First-principles data

Hf3Sn2S8 (C2/m), (100) surface, ending in Sn over 4 S / DFT-r2SCAN / γ_surf: 0.07 J/m²
YAlS3 (Ama2) / r2SCAN+rVV10 / single-layer thickness (outermost atoms, center to center): 7.37 Å / center-to-center distance between adjacent layers in the bulk: 10.37 Å / minimum interatomic separation between neighbouring layers: 3.61 Å
monoclinic InGaZnO4 (P2/m), F interstitial, chemically ordered alloy / DFT-HSE06 (remark: F_i can rearrange into a lower defect) / defect magnetic moment μ in the q = +2 state: 3 Bohr magnetons / defect magnetic moment μ in the q = 0 state: 1 Bohr magnetons / defect magnetic moment μ in the q = -1 state: 0 Bohr magnetons
monoclinic Au2(Se2O5)(SeO3)2 (C2/c), vacant Au site, 4c site (0.25, 0.25, 0), in equilibrium with the host's decomposition products / r2SCAN with HSE06 band edges (remark: further charges may be stable) / ΔHf (EF = E_VBM + Eg/2): 3.76 eV
Cd5TeS4 (I-4m2), Eu on Cd's site, site 2a at 0 0 0 / r2SCAN+rVV10 with HSE06 band edges / zero-phonon energy for electron capture at a centre of charge +1: 0.92 eV / Franck–Condon shift for electron capture at charge +1: 0.09 eV / PL peak position for radiative electron capture by the +1 charge state: 0.83 eV / emission linewidth at 300 K for electron capture by the +1 charge state: 0.16 eV
(001)-oriented tetragonal Zr5Si2Te surface (I4/mcm), terminated by 2 Zr, with ZrSi2 beneath / DFT-r2SCAN / vacuum work function: 3.43 eV
hexagonal MoSi2, vacant Si site, at the allowed chemical potentials that minimize its formation energy / r2SCAN with HSE06 band edges (remark: further charges may be stable) / defect formation energy at the valence band maximum (q = -4): 0.62 eV
(100)-oriented tetragonal HfIn surface (P4/mmm), terminated by a half-occupied layer of In, with Hf beneath / DFT-r2SCAN / direction-averaged surface stress (tensile positive): 0.8 N/m